Calculated properties

| Formula | Case | Functional | Remark | E$_{seg}$ relative to a substitutional site in bulk Mo (negative if bound) [eV] |
|---|---|---|---|---|
| Ca located at the Σ5 (001) twist grain boundary of bcc Mo | replacing the most tightly squeezed molybdenum atom, one solute atom for every 0.99 nm² | r2SCAN | this method missed its lab check | -0.07 |